Calculated properties

When Hf2PtPd (P4/mmm) is calculated with DFT-LDA, the E_f is -0.82 eV per atom. When CaZrSb (P4/nmm) is calculated with hybrid DFT (HSE06), the E_f is -0.89 eV per atom. We ran EAM (force field) on PtAgCu (P3m1) and found that its C44 is 40.29 GPa, its ν (Hill average) is 0.346, its longitudinal wave velocity of the polycrystalline aggregate is 3.901 km s⁻¹, its isotropic aggregate VS is 1.894 km s⁻¹ and its Debye temperature from elastic constants is 260.6 K. We ran SOGGA11 on scheelite-type BaMoO4 (+1.6% uniaxial strain along [100]) and found that its direction-averaged optical dielectric constant is 3.280 and its static refractive index n(0) averaged over directions is 1.811. When SnGe3Si6 (Imm2) (-3% biaxial strain in the (100) plane) is calculated with DFT (PBEsol), the frequency of the lowest Γ-point optical mode (negative values denote imaginary frequencies) is 48.37 cm-1. When CdMn2SnO6 (R3) is calculated with PET-OMat-S (machine-learned potential), the frequency of the lowest Γ-point optical mode (negative values denote imaginary frequencies) is 111.3 cm-1. We ran r²SCAN+SOC on LaYPdZn (Amm2) and found that its E_f is -0.58 eV per atom. We ran DFT (PBEsol) on Cd3Pt4Li (I4/mmm) and found that its bulk modulus B is 155 GPa.